Within PET-MAD-S 1.6 (machine-learned potential), GeSi₂ (P3̄m1) (+2.4% uniaxial strain along [1-100], other dimensions held) is found to have an energy relative to the unstrained cell of 5.702 meV/atom and a uniaxial stress, positive in tension of 3.565 GPa.
Within MACE-MPA-0 (machine-learned potential), CoNi₃Si₈ (Cmmm) (+3% uniaxial strain along [001], other dimensions held) is found to have an energy relative to the unstrained cell of 8.964 meV/atom and a uniaxial stress, positive in tension of 6.866 GPa.